Simulation summary

the gas-phase reaction Te(OtBu)2 + H2O → Te(OH)(OtBu) + tBuOH | ωB97M(2)//PBE0-D3(BJ) (remark: not checked against measurements) | reaction enthalpy at 298 K 13.7 kJ/mol
indium zinc oxide (amorphous, 1 In per 1 Zn), O atom (neighbours In at 2.01 Å (which has 5 O), Zn at 2.08 Å (4 O), In at 2.12 Å (6 O), In at 2.38 Å (6 O)), pristine, quenched model 2, 1 eV broadening, energies calibrated against the measured ZnO peak | r2SCAN with half a core hole (remark: not checked against measurements; a learned potential made the glass) | σ$_{peak}$ (O K-edge absorption, 1st of 4 peaks) 0.99 Mb | O K-edge XAS peak cross-section (peak 2 of 4) 0.95 Mb | O K-edge absorption cross section at the 3rd of 4 peaks 0.93 Mb | cross section at the 4th of 4 maxima in the O K-edge XANES 0.39 Mb
InGaZnO4 (P2/m), P on O's site, Ga and Zn ordered in rows, charge -1, on the O site with 1 Zn at 1.98 Å and 3 In at 2.15 to 2.17 Å | r2SCAN meta-GGA (remark: such values missed their lab check) | initial-state O 1s core-level shift (CLS) in binding energy vs. pristine bulk, mean over 2 atoms 5.3 Å from the defect centre -0.47 eV
W (Im-3m), jump of one solute Zr atom into a neighboring W vacancy, 2.74 Å jump with fractional vector 0.5, 0.5, 0.5 | r2SCAN meta-GGA (remark: not checked against measurements) | migration energy E$_{m}$ 1.08 eV